{"formula": "C-site O near the boundary between SiO2 and polar-face 4H-SiC", "case": "4.2 Å into the 4H-SiC from interface 1, the Si face, (0001), of 4H-SiC against SiO2", "xc": "r2SCAN", "remark": "one site in one model; shallow levels aren't counted", "stable charge state in the p-type limit (E_F at the top of the 4H-SiC valence band) [e]": 2, "q(E_F = E_C), 4H-SiC [e]": 0.00}